At the r2SCAN+U level, NaLa2FeO6 (R-3) shows a spin polarisation of a current along its best direction of 0.0 %, a largest altermagnetic splitting of 0.00 eV and a mean altermagnetic splitting of 0.000 eV.

At the HSE06 level, Na8Se3S (Pm-3m) shows a computed least direct gap of 3.10 eV.